Calculated properties

Calculations on LaScAl2 (space group P4/mmm) with DFT (PBEsol) yield a lowest zone-center optical phonon frequency (negative if imaginary) of 115.9 1/cm.
Calculations on Pt<sub>3</sub>Au<sub>6</sub>ZnHg<sub>2</sub> (space group Cmm2, no. 35) (biaxial ε<sub>∥</sub> = +2%, (100) plane) with HSEsol yield a calculated bandgap energy of 0.00 eV.
Calculations on ScTiAl6 (space group P-6m2) with DFT (r2SCAN) yield a cell volume per atom of 16.3 Å³/atom.
With optPBE-vdW, we obtain for AgBi<sub>3</sub>S<sub>6</sub> (space group P-1, no. 2) (+1.6% strain along [010], no Poisson relaxation) a lowest zone-center optical phonon frequency (negative if imaginary) of 26.75 1/cm.
With rVV10, we obtain for Hf<sub>2</sub>SSe<sub>2</sub>Te (space group P3m1, no. 156) a DOS near E<sub>F</sub> (about ±0.2 eV) of 0.230 states/eV per atom, a modulus of rigidity (Hill average) of 21.34 GPa, a Young's modulus (Voigt–Reuss–Hill average) of 53.01 GPa, an elastic constant C<sub>11</sub> of 101.3 GPa, an elastic constant C<sub>12</sub> of 21.39 GPa and an elastic constant C<sub>13</sub> of 12.28 GPa.
With DFT (r2SCAN), we obtain for BaCa<sub>2</sub>Pb<sub>3</sub>S<sub>6</sub> (space group C2/m, no. 12) a calculated bandgap energy of 2.03 eV.
With PET-OMat-S (machine-learned potential), we obtain for Na<sub>2</sub>InGaTe<sub>4</sub> (space group I-42m, no. 121) an elastic constant C<sub>44</sub> of 2.78 GPa, a Voigt-Reuss-Hill Poisson ratio ν<sub>VRH</sub> of 0.384, a polycrystalline P-wave velocity of 2.746 km s⁻¹, a v<sub>t</sub> (polycrystal) of 1.192 km s⁻¹ and a Debye temperature Θ<sub>D</sub> from the average sound velocity of 119.8 K.
Calculations on Pb<sub>2</sub>Ca<sub>2</sub>IBr<sub>7</sub> (space group Cm, no. 8) with HSE06+D3(BJ) yield a lowest zone-center optical phonon frequency (negative if imaginary) of 20.67 1/cm.